rev-vdW-DF2//r2SCAN+rVV10 predicts that the reaction SiH3(g) + H* → SiH4(g) (abstraction by a radical) at a surface Si atom on H-covered 4H-SiC(0001) (0.98 nm² cell) (remark: not checked against measurements) has a reactant adsorption energy (negative if bound) of -0.16 eV, a ΔE_rxn from the separated reactants to the separated products of -0.11 eV, a ΔE_rxn from the separated reactants to the adsorbed products, prior to desorption of -0.25 eV and a ΔE_des of the gaseous product of 0.13 eV.

ωB97M-V//r2SCAN+rVV10 with a CCSD(T) cluster correction predicts that the reaction N-H* + SiMe3(NHSiMe3) → N-SiMe3* + SiMe3(NH2) (first ligand exchange) on β-Si3N4(0001) with 6.0 surface NH2 and 6.0 surface NH species per square nanometre (surface cell area 1.50 nm²) (remark: not checked against measurements) has a reactant adsorption energy (negative if bound) of -0.69 eV, a ΔE_rxn from the separated reactants to the separated products of -0.21 eV, a ΔE_rxn from the separated reactants to the adsorbed products, prior to desorption of -0.73 eV and a ΔE_des of the gaseous product of 0.52 eV.

rev-vdW-DF2//r2SCAN+rVV10 gives the reaction SiCl2(g) → SiCl2* (addition to dangling bonds; the Si atom bridges the two sites) at the two atoms of one dimer (bare Ge and bare Ge) on otherwise hydrogen-terminated Si(001) 2x1 surface (surface cell area 2.36 nm²) (remark: not checked against measurements; one of the step's bonds has already formed) a reactant adsorption energy (negative if bound) of -1.15 eV.

ωB97M-V//r2SCAN+rVV10 with a CCSD(T) cluster correction gives the etch step (*Si)GeH(OH)2 + HF(g) → *SiH + GeHF(OH)2(g) (HF breaking the last Ge-Si back bond) on Si(111) whose top-layer Si atoms each carry one H (surface unit cell of 1.15 nm²) (remark: not checked against measurements) a reactant adsorption energy before reaction (negative means binding) of -0.45 eV, a ΔE_rxn (separated reactants → separated products) of -0.21 eV, a ΔE_rxn (separated reactants → adsorbed products, before desorption) of -0.46 eV and an energy change on desorption of the gaseous product of 0.26 eV.

r2SCAN+rVV10 predicts that the etch step (*O)3SiF + HCl(g) → (*O)2SiClF + *OH (HCl breaking the Si-O back bond) on amorphous SiO2 with 1.4 free OH per nm² (at the Si that starts bonded to F at 1.58, O at 1.62, O at 1.64 and O at 1.66 Å, whose 1.66 Å bond breaks, 1.45 nm² cell) (remark: not checked against measurements; one patch of a glass that a learned potential made; one site of one small amorphous model; the surface is metastable, as it has a lower form) has an E_ads of the reactant (negative if bound) of -0.32 eV, a reaction energy ΔE_r (product relative to isolated reactants) of -1.20 eV and a ΔE_rxn (separated reactants → product, best site found) of -1.31 eV.

r2SCAN+rVV10 predicts that the reaction NH2(g) + H* → NH3(g) (abstraction by a radical) at a surface N adatom on 2×2-reconstructed AlN(0001) surface with N adatoms and H coverage (surface cell area 1.00 nm²) (remark: not checked against measurements; the surface has already gained unpaired spins) has a reactant adsorption energy (negative if bound) of -1.99 eV.

r2SCAN+rVV10 gives the etch step NF3(g) → 3 F (each on 1 Ga) + N (on 1 N), which frees N2 (NF3 breaking its N-F bond) on clean GaN(10-10) surface (0.99 nm² supercell) (remark: not checked against measurements) an E_ads of the reactant (negative if bound) of -0.42 eV and a reaction energy ΔE_r (product relative to isolated reactants) of -8.16 eV.

rev-vdW-DF2//r2SCAN+rVV10 gives the reaction Si2H6(g) → Si2H5* + H* (dissociative adsorption) at the two atoms of one dimer (bare Ge and bare Ge) on clean Ge(001)-(2×1) under −3.0% biaxial strain (surface cell area 2.41 nm²) (remark: not checked against measurements) a reactant adsorption energy (negative if bound) of -0.39 eV and a ΔE_rxn from the separated reactants to the product of -1.34 eV.

HSE06-D3(BJ)//r2SCAN+rVV10 gives the reaction Si2H6(g) → Si2H5* + H* (dissociative adsorption) at the two atoms of one dimer (bare Si and bare Si) on clean Si(001)-2×1, with one As atom in the nearest like top site that isn't bonded to the site (2.36 nm² cell) (remark: not checked against measurements) a reactant adsorption energy (negative if bound) of -0.78 eV and a ΔE_rxn from the separated reactants to the product of -2.78 eV.

RPBE//r2SCAN+rVV10 gives the ligand transfer F* + Si(CH3)3(NMe2) → NMe2* + SiF(CH3)3, which hands NMe2 to a top Hf atom (originally bonded to 5 F and 1 O) on amorphous HfO2 film surface carrying 6.7 fluorine atoms per nm² (surface unit cell of 1.19 nm²) (remark: not checked against measurements; one patch of a glass that a learned potential made; the surface is metastable, as it has a lower form) a reactant adsorption energy before reaction (negative means binding) of 0.16 eV, a ΔE_rxn (separated reactants → adsorbed products, before desorption) of 0.68 eV and a ΔE (separated reactants → separated products, most stable surface structure found) of 0.15 eV.

HSE06-D3(BJ)//r2SCAN+rVV10 with a ωB97M-V cluster correction predicts that the reaction Ge2H6(g) → GeH3* + GeH3* (dissociative adsorption; GeH3 goes to the Si atom and GeH3 to the P atom) at the two atoms of one dimer (bare Si and bare P) on otherwise hydrogen-terminated Si(001) 2x1 surface (surface cell area 2.36 nm²) (remark: not checked against measurements) has a reactant adsorption energy (negative if bound) of -0.57 eV.

rev-vdW-DF2//r2SCAN+rVV10 predicts that the reaction O-MoO2Cl* + H2O → O-MoO2(OH)* + HCl (co-reactant's ligand exchange; following O-H* + MoO2Cl2 → O-MoO2Cl* + HCl; the grafted Mo is bonded to one O and one OH of the surface) on amorphous InGaZnO4 with 6.9 OH/nm² (surface cell area 1.16 nm²) (remark: not checked against measurements; one patch of a glass that a learned potential made) has a reactant adsorption energy (negative if bound) of -0.98 eV, a ΔE_rxn from the separated reactants to the separated products of 0.31 eV and an overall reaction energy at the best site found, separated reactants to separated products of 0.12 eV.

r2SCAN+rVV10 predicts that the ligand transfer F* + HCl → Cl* + HF, which hands Cl to a top Ga atom (originally bonded to 3 F and 2 O) on (010) surface of fluorinated β-Ga2O3, 11.6 F atoms/nm² (surface unit cell of 1.37 nm²) (remark: not checked against measurements; the surface is metastable, as it has a lower form) has a reactant adsorption energy before reaction (negative means binding) of -0.73 eV, a ΔE_rxn (separated reactants → separated products) of -0.38 eV, a ΔE_rxn (separated reactants → adsorbed products, before desorption) of -1.54 eV and an energy change on desorption of the gaseous product of 1.16 eV.

rev-vdW-DF2//r2SCAN+rVV10 gives the etch step *Al + *OH + HCl(g) → *Al-Cl + H2O(g) (HCl turning OH into H2O) on amorphous Al2O3 with 7.2 OH per nm² (1.11 nm² cell) (remark: not checked against measurements; one patch of a glass that a learned potential made; other bonds change too; the surface is metastable, as it has a lower form) a reactant adsorption energy before reaction (negative means binding) of -0.44 eV.

rev-vdW-DF2//r2SCAN+rVV10 predicts that the etch step CHF3(g) → CHF2 (on 1 O and 1 Ti) + F (on 1 Ti) (CHF3 breaking its C-F bond) on clean anatase TiO2 (101) slab (surface unit cell of 1.16 nm²) (remark: not checked against measurements) has a reactant adsorption energy before reaction (negative means binding) of -0.37 eV and a ΔE from the separated reactants to the product of -1.11 eV.